Within DFT-HSE06, Fe-for-W substitution in a freestanding 2H-phase WSe2 monolayer (remark: such sites, shapes and spins missed their lab check) is found to have a Bader net charge on iron in charge state -2 of 1.07 e.

Within r2SCAN+rVV10, the Fe interstitial (Fe_i) in hexagonal BN (remark: this charge state isn't settled) is found to have a Q_Bader(Fe), q = +2 of 1.29 e and a Q_Bader(Fe), q = -1 of 0.35 e.

A Fe-on-Si substitution (Fe_Si) in GeSi3 (space group P-4m2, #115) (ordered alloy, host site 2g (neighbors: 2 × Si, 2 × Ge, ⟨d⟩ = 2.38 Å)) was studied in DFT-r2SCAN (remark: this charge state isn't settled; may be far off, from a poor partition), where its Q_Bader(Fe), q = -1 equals 0.36 e.